DFT results

## beta-Ga2O3 (C2/m)
DFT (LDA) results
unit-cell parameter a: 12.13 angstrom
b-axis lattice constant: 3.016 angstrom
c-axis lattice parameter: 5.751 angstrom
calculated density: 6.090 g/cm³
mean nearest-neighbor separation: 1.847 angstrom
β (conventional cell): 103.7 degrees
experimental value: a = 4.982, c = 13.433 Å (298 K, on the paper's own axes), density 5.88 g/cm³ (β, X-ray density)

## rhombohedral GST124 (R$\bar{3}$m), point defect $\mathrm{Al_{Ge}}$, site fraction 1/4
DFT-r2SCAN results
unit-cell parameter a: 4.288 angstrom
c-axis lattice parameter: 39.30 angstrom
average bond length at the dopant site (6 nearest neighbors): 2.862 angstrom
atomic volume change ΔΩ/Ω$_{0}$: 0.606 %

## La2Y2Lu2O9 (P3m1), N substituting for O (next to 3 La and 1 Lu), 1 in 27
DFT-PBE results
unit-cell parameter a: 3.746 angstrom
c-axis lattice parameter: 17.89 angstrom
average bond length at the dopant site (4 nearest neighbors): 2.298 angstrom
atomic volume change ΔΩ/Ω$_{0}$: 0.184 %

## tetragonal iron(II) chloride (P4$_{2}$/mnm)
DFT-PBE results
remark: not the ground state
unit-cell parameter a: 5.939 angstrom
c-axis lattice parameter: 3.589 angstrom
calculated density: 3.325 g/cm³
mean nearest-neighbor separation: 2.447 angstrom
shortest nearest-neighbor distance: 2.447 angstrom
experimental value: FeCl2 (CdCl2 type, R-3m): density 3.16 g/cm³ (artificial material)

## PtSTe, sheet
DFT-r2SCAN results
unit-cell parameter a: 3.772 angstrom
mean nearest-neighbor separation: 2.528 angstrom
separation of the outermost nuclei along the surface normal: 2.639 angstrom
mean nearest-neighbour (NN) distance of sulfur for a coordination number of 3: 2.487 angstrom

## TaNbN2 (P-6m2), Bi substituting for Nb (site 1 of 2), 1 in 12
DFT-PBEsol results
unit-cell parameter a: 2.943 angstrom
c-axis lattice parameter: 17.32 angstrom
average bond length at the dopant site (6 nearest neighbors): 2.406 angstrom
atomic volume change ΔΩ/Ω$_{0}$: 1.662 %

## NbMo3S7Se (P3m1), P substituting for S (site 6 of 7), 1 in 21
PBE+D3(BJ) results
unit-cell parameter a: 3.201 angstrom
c-axis lattice parameter: 24.12 angstrom
average bond length at the dopant site (3 nearest neighbors): 2.459 angstrom
atomic volume change ΔΩ/Ω$_{0}$: -0.162 %

## Sb$_{4}$SSe$_{2}$Te$_{3}$, nanosheet
DFT-r2SCAN results
unit-cell parameter a: 4.147 angstrom
b-axis lattice constant: 7.215 angstrom
separation of the outermost nuclei along the surface normal: 7.083 angstrom

## monoclinic ordered WS$_{1.5}$Se$_{0.5}$ (P2$_{1}$/m)
PBE+D3(BJ) results
unit-cell parameter a: 5.510 angstrom
b-axis lattice constant: 3.184 angstrom
c-axis lattice parameter: 12.35 angstrom
calculated density: 8.325 g/cm³
mean nearest-neighbor separation: 2.427 angstrom
β (conventional cell): 90.43 degrees

## orthorhombic TaVO$_{5}$ (Pmn2$_{1}$)
DFT-PBE results
unit-cell parameter a: 3.749 angstrom
b-axis lattice constant: 3.967 angstrom
c-axis lattice parameter: 12.46 angstrom
calculated density: 5.587 g/cm³
mean nearest-neighbor separation: 1.786 angstrom
shortest nearest-neighbor distance: 1.598 angstrom

## zincblende cadmium(II) sulfide, point defect $\mathrm{In_{Cd}}$, site fraction 1/16
DFT-PBEsol results
unit-cell parameter a: 5.854 angstrom
average bond length at the dopant site (4 nearest neighbors): 2.516 angstrom
atomic volume change ΔΩ/Ω$_{0}$: 1.111 %

## trigonal InGaAlN$_{3}$ (P3m1), point defect $\mathrm{C_{N}}$ (next to 1 Ga and 3 In), site fraction 1/18
DFT-PBEsol results
unit-cell parameter a: 3.262 angstrom
c-axis lattice parameter: 16.20 angstrom
average bond length at the dopant site (4 nearest neighbors): 2.067 angstrom
atomic volume change ΔΩ/Ω$_{0}$: 0.412 %